DFT results

With r²SCAN with HSE06 band edges, we obtain for Ar at an interstitial site in ordered Mg0.125Zn0.875Se in F-43m, cubic (atomically ordered alloy) (remark: a lower state may be missing) an only stable charge state q of 0.00 e.